{"compound": "Co₅Al₃", "space_group": "No. 139", "method": "r2SCAN", "E_form [eV atom⁻¹]": -0.38}
{"compound": "Co19Ir5", "space_group": "P-3m1", "method": "r2SCAN", "bulk elastic modulus [GPa]": 226}
{"compound": "Sr₃Al₂Ge₃O₁₂", "space_group": "No. 230", "method": "HSE06", "total magnetic moment per atom [Bohr magnetons per atom]": 0.00}
{"compound": "perovskite YTiO₃", "space_group": "No. 62", "method": "r²SCAN+U", "calculated smallest valence-to-conduction band separation at the same k-point [eV]": 1.27, "lab value": "band gap 1.0 eV (Mott gap, approximate)"}
{"compound": "defect chalcopyrite CdAl2S4", "space_group": "I-4", "method": "HSE06", "calculated smallest valence-to-conduction band separation at the same k-point [eV]": 4.01, "lab value": "band gap 4.2 eV (tetragonal, approximate)"}
{"compound": "Se₂S₇", "space_group": "No. 144", "method": "r²SCAN+rVV10", "shear elastic modulus [GPa]": 5, "modulus of elasticity [GPa]": 14}
{"compound": "MgZnSi₂P₄", "space_group": "No. 82", "method": "r²SCAN+rVV10", "E_form [eV atom⁻¹]": -0.44}
{"compound": "Y₄ZrNi₂₅", "space_group": "No. 65", "method": "r2SCAN", "shear elastic modulus [GPa]": 81, "modulus of elasticity [GPa]": 210}
{"compound": "PbSn₂O₆", "space_group": "No. 136", "method": "G0W0 from r²SCAN, before the exciton", "calculated Eg (G0W0, no excitonic correction) [eV]": 1.82}
{"compound": "Rb2CoTe3O12", "space_group": "R-3m", "method": "r²SCANh", "total magnetic moment per atom [Bohr magnetons per atom]": 0.06}
{"compound": "Ni₆Pt₅", "space_group": "No. 1", "method": "r2SCAN", "lowest antisite pair formation energy [eV]": -0.14}
{"compound": "Ti3ON3", "space_group": "I-43m", "method": "r2SCAN", "mean atomic volume [Å3/atom]": 10.7}
{"compound": "Mn₃Ge", "space_group": "No. 86", "method": "r2SCAN", "mean atomic volume [Å3/atom]": 14.9}
{"compound": "(110) Sr₄Ga₂HfWO₁₂ surface", "space_group": "No. 83", "method": "r2SCAN", "γ_surf [J m-2]": 1.27}
{"compound": "Ni₁₆Si₇PoO₃₂", "space_group": "No. 160", "method": "r²SCAN+U", "shear elastic modulus [GPa]": 86, "modulus of elasticity [GPa]": 227}
{"compound": "(010) CuInZrSe₂S surface", "space_group": "No. 63", "system": "terminated at a different atomic plane", "method": "r²SCAN+rVV10", "γ_surf [J m-2]": 0.34}
{"compound": "Ac₄SbSi₂O₈Br", "space_group": "No. 11", "method": "r²SCAN+rVV10", "E_form [eV atom⁻¹]": -3.27}
{"compound": "CoAl3O6", "space_group": "R-3", "method": "r2SCAN", "mean atomic volume [Å3/atom]": 8.5}
{"compound": "Zn₂SiSe₄", "space_group": "No. 121", "method": "HSE06", "mean atomic volume [Å3/atom]": 24.4}
{"compound": "layered LiCrO₂", "method": "r2SCAN", "calculated VBM–CBM gap [eV]": 3.02}
{"compound": "Cu₃TiO₄", "space_group": "No. 2", "method": "r²SCAN+U", "bulk elastic modulus [GPa]": 124}
{"compound": "SnTa₂O₆", "space_group": "No. 62", "method": "r2SCAN", "total magnetic moment per atom [Bohr magnetons per atom]": 0.00}
{"compound": "(100) InNHCl surface", "space_group": "No. 14", "method": "HSE06, as a correction to r²SCAN+rVV10", "IP (HSE06, most stable facet) [eV]": 7.20, "depth of the HSE06 conduction band minimum below the vacuum level [eV]": 3.47}
{"compound": "TlNbO₃", "space_group": "No. 99", "method": "r2SCAN", "total magnetic moment per atom [Bohr magnetons per atom]": 0.00}
{"compound": "Li₃Bi₃Te₂O₁₂", "space_group": "No. 230", "method": "PBEsol", "E_form [eV atom⁻¹]": -1.48}
{"compound": "(221) Heusler MgNi₂In surface", "space_group": "No. 225", "system": "treated as non-magnetic", "method": "r2SCAN", "vacuum work function [eV]": 4.01}
{"compound": "Hf₂CuZnGe₂", "space_group": "No. 26", "method": "r2SCAN", "shear elastic modulus [GPa]": 73, "modulus of elasticity [GPa]": 187}
{"compound": "(0001) Li₃Ni₂Ga₃ surface", "space_group": "No. 166", "system": "treated as non-magnetic", "method": "r2SCAN", "vacuum work function [eV]": 3.05}
{"compound": "Ca₈In₂O₁₁", "space_group": "No. 63", "method": "r2SCAN", "mass density [g cm⁻³]": 4.27, "formation energy with respect to competing phases [meV per atom]": 31, "cohesive energy (E_coh) [eV atom⁻¹]": 5.38}
{"compound": "V₃Cu₄", "space_group": "No. 139", "method": "r2SCAN", "total magnetic moment per atom [Bohr magnetons per atom]": 0.00}
{"compound": "Hf₇SnO₁₆", "space_group": "No. 1", "method": "HSE06", "calculated E_gap with SO coupling [eV]": 5.16}
{"compound": "B₂AsP", "space_group": "No. 122", "method": "HSE06+D3", "E_form [eV atom⁻¹]": -0.34}